First-principles data

When Y2Ag2Se3S (Cm) (at 4 GPa) is calculated with DFT (r2SCAN), the volume is 23 Å³/atom.
We ran DFT (r2SCAN) on Sr₂Rh (No. 225) and found that its lowest optical phonon at the zone centre (negative if imaginary) is 101.2 cm⁻¹.
We ran DFT (r2SCAN) on Pt₂InZn (No. 47) and found that its volume is 16 Å³/atom.
We ran WC on Mg₃ZnAl₃Ge₂ (No. 189) and found that its density of states within about 0.2 eV of the Fermi level is 0.269 states/eV per atom.
When Ba₂MgZnGe₂ (No. 115) is calculated with HSE12+SOC, the density of states within about 0.4 eV of the Fermi level is 0.075 states/eV per atom and the energy of mixing from BaMgGe and BaZnGe in the P4/nmm structure is 5.304 meV/atom.
We ran AK13 on SrCd2O3 (Immm) and found that its hole mass (harmonic mean over directions) is 1.247 m_e.
We ran DFT (PBEsol) on AgCu2Cl4 (I-4) and found that its energy of formation is -0.5 eV/atom.
We ran hybrid DFT (HSE06) on AgAl₃As₂Te₂ (No. 115) (+1.6% biaxial strain in the (100) plane, other dimensions held) and found that its theoretical smallest direct gap is 1.551 eV.
We ran hybrid DFT (HSE06) on NiGe (P4/nmm) (on the lattice of NiSi) and found that its density of states within about 0.2 eV of the Fermi level is 0.206 states/eV per atom and its mean Fermi velocity is 8.510 10⁵ m/s.
When InGa₅P₄As₂ (No. 156) is calculated with hybrid DFT (HSE06), the elastic constant C13 is 37.29 GPa, the elastic constant C33 is 166.0 GPa, the elastic constant C44 is 42.50 GPa, the Poisson's ratio (Hill average) is 0.243, the Vickers hardness (empirical estimate) is 7.310 GPa and the longitudinal speed of sound in a polycrystal is 5.551 km/s.
We ran HSE06+D3(BJ) on GaCl (Cmcm) (remark: doubtful: it relaxed to a cell whose proportions differ from the given one's by over 8%) and found that its theoretical band gap is 1.4 eV.
When Sr₅CaSn₂O₂ (No. 139) is calculated with hybrid DFT (HSE06), the energy of mixing from Ca3SnO and Sr3SnO in the Pm-3m structure is 11.91 meV/atom.